Computed values

Q: What does transition-state theory on optB88-vdW//r2SCAN+rVV10 give for the reaction Ru(chd)(CO)3 → RuC9H8O3(NH2)* (in which the surface's Si-N bond parts, with what it took from the surface in brackets; Ru(chd)(CO)3 = tricarbonyl(1,3-cyclohexadiene)ruthenium) on a-Si3N4 surface bearing 4.3 NH2 groups and 4.3 NH groups per nm² (1.16 nm² cell, gas at 10 Pa) (remark: r2SCAN+rVV10 missed its lab check on sticking probabilities; its edge-sharing tetrahedra may be unusually reactive; one patch of a glass that a learned potential made; the product can fall back, so it assumes a further step that takes 1 s; the slab has a lower form; with estimated vibrations)?
A: The log10 of the net rate per site in s⁻¹, ignoring competing reactions (150 °C) is -13.2, the log10 of the net rate per site in s⁻¹, ignoring competing reactions (250 °C) is -11.3, the log10 of the net rate per site in s⁻¹, ignoring competing reactions (350 °C) is -11.2 and the log10 of the net rate per site in s⁻¹, ignoring competing reactions (450 °C) is -11.9.

Task: estimate the r2SCAN+rVV10 result for the reaction Br* + H* → HBr(g) (recombinative desorption) at two neighbouring atoms of a step's edge (Ge-Br and Ge-H) on otherwise H-covered Si(001)-2×1 with unrebonded SB steps (4.73 nm² cell) (remark: not checked against measurements; a state with two lone dangling bonds may have a lower, spin-polarized form; its electronic state is in doubt).
Answer: reaction energy (to the separated products) 2.54 eV and desorption energy of the gaseous product 0.15 eV

Task: estimate the r2SCAN+rVV10 result for a 6-atom Ta nanocluster on a single-layer 1T-HfS2 nanosheet (unreacted with the surface) (remark: this method missed its lab check; rests on an intact structure that is metastable against reacting with the surface).
Answer: energy of the heaped or upright form less the flat-lying form -1.89 eV

Q: What does TASK give for a Si dangling bond (backed by two N and one O) near the interface of Si4O5N2 on Si(001) (4.1 Å into the amorphous Si4O5N2 from interface 1) (remark: one site in one model; one charge is only metastable; the same calculation in HSE06 missed its lab check)?
A: The transition level above valence band of Si (+1/0) is -0.55 eV and the transition level above valence band of Si (0/-1) is 1.19 eV.

Q: What does ωB97X-D3(BJ) give for gaseous MoH(CO)5⁻ (singlet, anion of: pentacarbonylhydridomolybdenum)?
A: The Mo-H distance is 1.816 Å, the shortest Mo-C distance (center to ligand) is 1.991 Å, the longest Mo-C distance (center to ligand) is 2.030 Å, the smallest C-Mo-C angle is 90 degrees, the largest C-Mo-C angle is 171 degrees and the smallest C-Mo-H angle is 85 degrees.

Q: What does transition-state theory on optB88-vdW//r2SCAN+rVV10 give for butylamine adsorbed on bare molybdenum(110) (1.12 nm² cell, gas at 10 Pa) (remark: not checked against measurements)?
A: The log10 of the equilibrium fractional coverage by the intact molecule, ignoring reactions (250 °C) is 0.0.

Q: What does r2SCAN-D4//ωB97X-D3(BJ) give for the gas-phase dissociation BCl(NMe2)2 → B(NMe2)2 + Cl (remark: not checked against measurements)?
A: The bond dissociation energy at 0 K is 5.07 eV.

Task: estimate the transition-state theory on rev-vdW-DF2//r2SCAN+rVV10 result for the reaction [C2H5S]* + HfCl4 → Cl* + [C2H5S]HfCl3 at a full inhibitor layer of ethanethiol (bound by EtSH → C2H5S* + ½ H2; 6.3 per nm²), less one molecule per cell, on bare ruthenium(0001) (1.57 nm² cell, gas at 10 Pa) (remark: not checked against measurements; no saddle was found; the products lie above the transition state; with estimated vibrations).
Answer: log10 of the reaction probability per collision (250 °C) -10.4

Task: estimate the HSE06 on r2SCAN+rVV10 geometries result for a free-standing (100) slab of polar orthorhombic (Pca21) ZrO2 with 6 cation layers (polar axis c, with 1 × (O replaced by NH) on each face per 26 Å² cell) (remark: not checked against measurements; sensitive to the arrangement of H; the k-mesh can miss a band edge).
Answer: electron affinity (from the bulk band edge, mean of both faces) 2.01 eV

Task: estimate the transition-state theory on HSE06-D3(BJ)//r2SCAN+rVV10 result for the reaction Cl* + H* → HCl(g) (recombinative desorption) at facing atoms of two dimer rows (Si-Cl and Si-H) on clean Si(001)-(2×1) apart from the reaction site (2.36 nm² cell) (remark: r2SCAN+rVV10 missed its lab check on barriers; a spin crossing wasn't calculated; a state with two lone dangling bonds may have a lower, spin-polarized form; the products lie above the transition state).
Answer: log10 of the rate constant of crossing the barrier in s⁻¹ (400 °C) -2.4, log10 of the rate constant of crossing the barrier in s⁻¹ (600 °C) 1.3, log10 of the rate constant of crossing the barrier in s⁻¹ (800 °C) 3.7 and log10 of the rate constant of crossing the barrier in s⁻¹ (1000 °C) 5.3

Q: What does PBEsol at r2SCAN's lattice give for the titanium–hydrogen complex (Ti_Al–H_i) in wurtzite aluminum nitride (charge 0, Cs symmetry, local vibrational mode: the 3rd highest of 3)?
A: The harmonic wavenumber is 1226 cm-1.

Task: estimate the rev-vdW-DF2 result for solid Co2Sn2(Me)6(C2)(CO)6 (C2 has SMILES [C-]#[C-]) (molecular crystal, space group P-1, 2 formula units per primitive cell) (remark: this method missed its lab check on differences between like compounds; this functional's sublimation energies depend on the pseudopotentials).
Answer: static sublimation energy (no vibrations) 122.7 kJ/mol, sublimation enthalpy at 298 K (estimated as the static energy minus 2RT) 117.8 kJ/mol, energy to separate the crystal into unrelaxed molecules 132.4 kJ/mol and energy change of a free molecule on relaxing from its shape in the crystal -9.7 kJ/mol

Q: What does PBEsol ΔSCF on r2SCAN+rVV10 geometries give for an O atom (in C5H7O2; bonded to C, and to 2 Hf of the surface) of reacted acetylacetone (enol) (split into C5H7O2 (on Hf) and H (on O)) on clean monoclinic HfO2(001) surface (coverage 0.95 per nm²) (remark: not checked against measurements; the surface is metastable, as it has a lower form; other products may be lower)?
A: The core-level O 1s binding-energy shift (relative to O bonded to C in gaseous Hacac) is 0.98 eV.

Task: estimate the r²SCAN result for non-crystalline In-Sn-Zn oxide with In, Sn and Zn in a 1:1:1 molar ratio (remark: a learned potential made the glass; not checked against measurements; this method's gaps are too narrow, to judge by measurements on In-Ga-Zn oxides; larger cells give narrower gaps).
Answer: calculated gap with tail states 1.02 eV

Task: estimate the r2SCAN with spin–orbit coupling result for NbSn2 (space group Fddd) (r2SCAN structure, axes a < b < c).
Answer: product ρλ of resistivity and mean free path (constant mean free path, along a) 22.8 ×10⁻¹⁶ Ω m², product ρλ of resistivity and mean free path (constant mean free path, along b) 17.4 ×10⁻¹⁶ Ω m², product ρλ of resistivity and mean free path (constant mean free path, along c) 27.2 ×10⁻¹⁶ Ω m² and product ρλ of resistivity and mean free path (constant mean free path, from the conductivity's mean over directions) 21.7 ×10⁻¹⁶ Ω m²

Q: What does r2SCAN-D4//PBE0-D3(BJ) give for the gas-phase reaction V(OiPr)4 → V(OH)(OiPr)3 + propene (remark: not checked against measurements)?
A: The activation enthalpy at 298 K (one step) is 220.3 kJ/mol.

Q: What does HSE06 on r2SCAN geometries give for an O atom (bonded to 2 In and 2 Ga; 2.83 Å from the defect) at an O vacancy holding two H (charge +2; as one H on metal and a hydroxyl; the missing O was bonded to 3 In and 1 Ga; nearest metals Ga at 1.9 Å, In at 2.3 Å, In at 2.4 Å, In at 2.6 Å and In at 3.5 Å) in amorphous InGaZnO4 with a low mass density of 5.53 g cm⁻³ (remark: such values missed their lab check; a learned potential made the glass; includes a lasting rearrangement of the glass)?
A: The quadrupole coupling C_Q of ¹⁷O is 3.96 MHz.

Task: estimate the r2SCAN + Boltzmann transport result for fluorite AuAl2(110) roughened by a half-monolayer strip of its own atoms between two straight steps (steps about 12.0 Å apart, 102 Å² surface cell) (remark: this method missed its lab check on pure metals; the bare face reconstructs in this cell).
Answer: diffuseness 1 - p of electron scattering (share of drift momentum lost, 0 if specular) 0.481, added resistivity times thickness per surface of a thick film (averaged over current directions) 8.54 μΩ cm nm, added resistivity times thickness per surface of a thick film (current along [1-10], parallel to the steps) 6.40 μΩ cm nm and added resistivity times thickness per surface of a thick film (current along [001], across the steps) 10.71 μΩ cm nm

Q: What does GGA-PBEsol give for the band of the Ga-F stretch of F bonded to Ga (6 modes per cell) on GaN(10-10), with one F on each top Ga and one H on each top N (1.0 nm² cell)?
A: The mean length of the stretching bonds is 1.781 Å.

Q: What does harmonic transition-state theory on rev-vdW-DF2 give for the reaction MeCpH* → (MeCp)* + H* on Si-terminated PtSi(011) (axes b < a < c) (MeCpH: 1-methylcyclopentadiene) (remark: this method missed its lab check on barriers)?
A: The log10 of the forward rate constant in s⁻¹ (200 °C) is 2.2, the log10 of the forward rate constant in s⁻¹ (300 °C) is 4.3, the log10 of the forward rate constant in s⁻¹ (400 °C) is 5.9, the log10 of the backward rate constant in s⁻¹ (300 °C, per site at unit coverages) is 4.3 and the log10 of the reaction probability per collision from the gas (300 °C) is 0.0.

Task: estimate the harmonic transition-state theory on optB88-vdW//rev-vdW-DF2 result for the reaction Mo(PF3)3* → Mo(PF3)2* + PF3* on Si-terminated tetragonal MoSi2(112) (remark: the same calculation in rev-vdW-DF2 missed its lab check on barriers).
Answer: log10 of the forward rate constant in s⁻¹ (200 °C) 5.5, log10 of the forward rate constant in s⁻¹ (300 °C) 7.0, log10 of the forward rate constant in s⁻¹ (400 °C) 8.1 and log10 of the backward rate constant in s⁻¹ (300 °C, per site at unit coverages) 8.6

Q: What does r²SCAN give for an O atom (bonded to 3 Ga; 3.16 Å from the defect) at an O vacancy holding one H (charge +1; as H on metal; the missing O was bonded to 3 Ga; nearest metals Ga at 1.7 Å, Ga at 1.9 Å, Ga at 2.5 Å, Ga at 3.1 Å and Ga at 3.5 Å) in glassy Ga2O3 (remark: not checked against measurements; a learned potential made the glass; without the cell's charged background, about 0.2 eV higher per unit of positive charge; with the core hole its sign may differ)?
A: The initial-state O 1s binding-energy shift (relative to its element's mean in the defect-free film) is 0.27 eV and the initial-state O 1s binding-energy shift (relative to the same atom without the defect) is 0.14 eV.

Task: estimate the ωB97X-D3(BJ) result for the gas-phase ligand exchange Pt(MeCp)(CH3)3 + AlH(CH3)2 → PtH(MeCp)(CH3)2 + Al(CH3)3.
Answer: transition-state entropy at 298 K and 1 bar (relative to the separated reactants, singlet path, step 2 of 2) -196.5 J/(mol K) and zero-point contribution to the transition-state enthalpy (relative to the separated reactants, singlet path, step 2 of 2) 7.3 kJ/mol

Q: What does ωB97M-V/C-PCM//B3LYP-D4 give for water attack on cluster-modeled SiO2 (Si(OSiH3)(OH)F-OSiH3) with Si-O bond rupture in aqueous solution (3 further explicit waters, in pure water, associative path) (remark: this method missed its lab check)?
A: The Gibbs energy barrier at 25 °C (largest rise from the reactants or any minimum reached first) is 69.3 kJ/mol and the log10 of the Eyring rate per bond in s⁻¹ (25 °C, in pure water) is 0.6.

Q: What does harmonic transition-state theory on RPBE//rev-vdW-DF2 give for AlCl2_ad → AlCl_ad + Cl_ad on Al-terminated γ-TiAl (110)?
A: The log10 of the forward rate constant in s⁻¹ (200 °C) is 9.5, the log10 of the forward rate constant in s⁻¹ (300 °C) is 10.0, the log10 of the forward rate constant in s⁻¹ (400 °C) is 10.4 and the log10 of the backward rate constant in s⁻¹ (300 °C, per site at unit coverages) is 11.6.

Q: What does r2SCAN on r2SCAN+rVV10 geometries give for an N atom (in a molecule with no bond to the surface; bonded to N and C; accepting an H bond from O) of intact adsorbed benzotriazole on low-cristobalite SiO2 (101) facet terminated by single silanols at 4.9/nm² (coverage 0.61 per nm²)?
A: The Bader charge of N (ground state) is -0.66 e, the Bader charge of N (with the core hole, counting its charge) is -0.76 e and the adsorbate's gain of Bader electrons with the core hole (which overstates the charge transfer) is 0.10.

Q: What does rev-vdW-DF2//r2SCAN+rVV10 give for the ligand transfer F* + Si(CH3)4 → CH3* + SiF(CH3)3, which hands CH3 to a top Al atom (originally bonded to 3 O and 3 F) on fluorinated α-phase Al2O3(0001) with 15.3 F per square nanometre (1.37 nm² cell) (remark: not checked against measurements; a surface atom is also pulled from its site)?
A: The reaction energy (from the separated reactants to the adsorbed products, before desorption) is 1.55 eV.

Q: What does PBE0-D3(BJ)//ωB97X-D3(BJ) give for the gas-phase dissociative ionization e⁻ + GeF4(NMe3) → GeF4⁺ + NMe3 + 2 e⁻ (remark: not checked against measurements)?
A: The thermochemical threshold energy at 0 K is 15.45 eV.

Q: What does PBEsol on r2SCAN+rVV10 geometries give for the 8-formula-unit anatase TiO2 cell containing 1 substitutional Lu_Ti and 1 interstitial H_i (lowest arrangement found, stress-free, space group Cm, the ideal anatase cell's axes a ≤ b) (remark: not checked against measurements)?
A: The mean Born effective charge of Ti along a is 6.06 e, the mean Born effective charge of Ti along b is 6.31 e, the mean Born effective charge of Ti along c is 5.47 e, the mean Born effective charge of Lu along a is 3.74 e, the mean Born effective charge of Lu along b is 4.19 e and the mean Born effective charge of Lu along c is 4.13 e.

Q: What does LAK on r2SCAN geometries give for a Zn atom (bonded to 4 O and 1 H; to 4 O without the defect; 1.93 Å from the defect) at interstitial H (charge -1; as H on metal; nearest metals In at 1.8 Å, Zn at 1.9 Å, In at 2.5 Å, In at 2.8 Å and Zn at 2.8 Å) in non-crystalline In-Zn oxide of metal composition In:Zn = 1:1 (remark: such values missed their lab check; a learned potential made the glass; usually not the lowest form at this charge)?
A: The quadrupole coupling C_Q of ⁶⁷Zn is 15.6 MHz.

Q: What does r²SCAN give for a Zn atom (bonded to 4 O at 1.91 to 2.00 Å) in amorphous In-Ga-Zn oxide (In:Ga:Zn = 4:2:3) (defect-free, quenched sample 4) (remark: such values missed their lab check; a learned potential made the glass)?
A: The quadrupole coupling C_Q of ⁶⁷Zn is -17.7 MHz and the field-gradient asymmetry η is 0.83.

Task: estimate the CCSD(T)//ωB97X-D3(BJ) result for gaseous ZrBr3 (name: zirconium tribromide) (remark: not checked against measurements; a ground state's spin is unsure).
Answer: adiabatic electron affinity 1.48 eV and anion vertical detachment energy 1.73 eV